Computed values

Compound  Space group  Method  Result
Rb6BrF5  C2/m  r2SCAN+rVV10  average Bader volume per Rb atom 26.7 Å³; average Bader volume per Br atom 40.8 Å³; average Bader volume per F atom 19.1 Å³
SrPd3S4  Pm-3n  r2SCAN  average Bader volume per Sr atom 16.0 Å³; average Bader volume per Pd atom 18.6 Å³; average Bader volume per S atom 20.4 Å³
ClGdSe  Pmmn  r2SCAN+rVV10  average Bader volume per Gd atom 17.2 Å³; average Bader volume per Se atom 35.7 Å³; average Bader volume per Cl atom 34.0 Å³
C20H40CuN6O8  P-1  r2SCAN+rVV10  average Bader volume per N atom 13.3 Å³; average Bader volume per H atom 4.8 Å³; average Bader volume per Cu atom 10.1 Å³; average Bader volume per C atom 8.8 Å³; average Bader volume per O atom 18.0 Å³